compound & space group & system & method & result \\
\hline
Cd$_5$BeS$_4$Se$_2$ & Cm & - & HISS & calculated min. direct gap 2.515 eV \\
HfZr2Ru3 & P4/mmm & -4.5% uniaxial strain along [001] & MACE-MPA-0 (machine-learned potential) & min. optical phonon freq. at Γ (imag. as negative) 70.59 1/cm \\
Sc3N2S & Immm & - & r2SCAN & E$_{form}$ -2.1 eV/atom \\
Ca$_3$SbBr$_3$ & Pm$\bar{3}$m & - & PET-MAD-S 1.6 (machine-learned potential) & volume per atom 32 Å³/atom \\